DFT results

* MgTaIr2 (P4/mmm): DFT (LDA) (remark: doubtful: it includes the strain energy of another functional's geometry) formation energy -0.50 eV/atom
* NbSi4C2Ge3 (Imm2): MACE-MPA-0 (machine-learned potential) formation energy 0.17 eV/atom
* AlSc4InN6 (P3m1): DFT-r2SCAN formation energy -1.63 eV/atom
* Sc2Pd2CuAu (Amm2): r²SCAN+SOC formation energy -0.73 eV/atom
* WRu3AlGa (I4/mmm): DFT-r2SCAN formation energy -0.40 eV/atom
* K2InH5 (P4/mmm): DFT-PBEsol formation energy -0.07 eV/atom
* HfSb2 (P4/nmm): DFT-HSE06 (remark: doubtful: it includes the strain energy of another functional's geometry) formation energy -0.45 eV/atom
* LaScIn2N4 (Cmmm): DFT-PBEsol formation energy -0.68 eV/atom
* Tl3TaS4 (I-43m): DFT-HSE06 formation energy -0.76 eV/atom
* La2RhPtGa6 (Amm2): DFT (LDA) (remark: doubtful: it includes the strain energy of another functional's geometry) formation energy -0.78 eV/atom
* D019 MoIr3: DFT (LDA) formation energy -0.37 eV/atom
* NbSi (P2_13): DFT-r2SCAN formation energy -0.48 eV/atom
* AlBN2 (P-4m2): DFT (LDA) (remark: doubtful: it includes the strain energy of another functional's geometry) formation energy -1.32 eV/atom
* InGaSe2Te (Cm): DFT (LDA) formation energy -0.41 eV/atom
* Mg4Si3GeN8 (P1): DFT-PBEsol formation energy -1.12 eV/atom
* MgSc2In (Fm-3m): MS-PBEl formation energy -0.34 eV/atom
* Cs2SnH6 (P-3m1): DFT (LDA) formation energy -0.18 eV/atom
* Sr2IrPtIn4 (Amm2): PET-OMat-S (machine-learned potential) formation energy -0.55 eV/atom
* HfZrNi4Al2 (P-6m2): PET-OMat-S (machine-learned potential) formation energy -0.64 eV/atom
* In3NO3 (R-3m): r²SCAN+rVV10 formation energy -1.37 eV/atom
* HfPd3Au2 (Cmmm): BEEF-vdW formation energy -0.55 eV/atom
* BeMg3Se2Te2 (Pmm2): DFT-PBEsol formation energy -0.84 eV/atom
* RbNbS3 (Amm2): PET-OMAD-S (machine-learned potential) formation energy -1.03 eV/atom
* V3Nb3Pt2 (Pmm2): DFT-HSE06 formation energy -0.45 eV/atom